Simulation summary

* substitutional C on the Si site near the Si3N4 surface covered with SiO2, site with 1 N and 3 O neighbors in amorphous SiO2, 1.8 Å away from interface 2: HISS (remark: one site in one model; a metastable level in HSE06; includes a wider rearrangement of the stack; its depth differs with its charge; the same calculation in HSE06 missed its lab check) transition level above valence band of amorphous Si3N4 (-1/-2) 3.52 eV